Simulation summary

Calculations on Ni$_{5}$PtMn$_{6}$ (P2/m) with DFT-PBEsol (remark: doubtful: it includes the strain energy of another functional's geometry) yield an E$_{f}$ of -0.10 eV per atom.
Calculations on V2WCrN2 (P4mm) with PET-OMat-S (machine-learned potential) yield a shear modulus (VRH average) of 129.4 GPa, an E$_{Hill}$ of 336.4 GPa, an elastic constant C$_{11}$ of 436.4 GPa, an elastic constant C$_{12}$ of 187.6 GPa, an elastic constant C$_{13}$ of 195.0 GPa and an elastic constant C$_{33}$ of 498.7 GPa.
Calculations on TiZrSe$_{4}$ (P2/m) (-0.75% equibiaxial strain in (100)) with DFT-PBEsol (remark: doubtful) yield a D(E) averaged from about 0.2 eV below to about 0.2 eV above E$_{F}$ of 0.179 states/eV per atom.
Calculations on TiSi$_{5}$N$_{8}$ (F$\bar{4}$3m) with DFT-PBEsol yield a mass per unit volume of 4.073 g/cm^3, a mean nearest-neighbour distance of 1.850 Å, a lattice constant a of 7.883 Å and an average distance from the Ti site to its 4 nearest neighbors of 1.881 Å.
Calculations on Al$_{2}$Mg (Fd$\bar{3}$m) (-0.75% equibiaxial strain in (001)) with DFT-PBE yield a calculated band gap of 0.00 eV.
Calculations on Ni2PI (Pmn21) with SCAN yield a calculated band gap of 0.00 eV.
Calculations on WMnF$_{6}$ (R$\bar{3}$) (-1.6% equibiaxial strain in (0001)) with DFT-PBE yield a lattice constant a of 5.554 Å, a cell parameter along the c axis of 14.46 Å, a mass per unit volume of 4.550 g/cm^3, a mean nearest-neighbour distance of 2.004 Å, a d$_{min}$(F–first shell) of 1.988 Å and a distance from F to its farthest first-shell neighbor of 2.121 Å.
With DFT-r2SCAN, we obtain for Hf$_{2}$CSi (Pmmn) (under an applied pressure of 3 GPa) a V/N of 15.4 Å³/atom.